Computed values

ZrSiC2 in P6_3mc, hexagonal was studied in DFT (PBEsol), where its E_form equals 0.02 eV/atom.
GeSi7 in R3m, rhombohedral was studied in DFT (PBEsol), where its cell volume per atom equals 20.4 A^3/atom.